* monoclinic Mg₂ZnO₃ [No. 12], -1% biaxial strain in the (001) plane: DFT (PBEsol) average volume per atom 9 Å3/atom